DFT results

With HSE06//r2SCAN+rVV10, we obtain for the reaction 1/2 Br2(g) → Br(surface) on Br-covered Si(111) at 10.4 Br atoms/nm², starting from the clean (2×2) reconstruction with adatoms and rest atoms (1.53 nm² cell) (remark: r2SCAN+rVV10 missed its lab check on metals; a rebuilt layer, which a real surface needn't reach) a mean differential reaction energy over the range from zero to this coverage of -1.83 eV and an incremental reaction energy, averaged from 7.8 per nm² up to this coverage of -0.93 eV.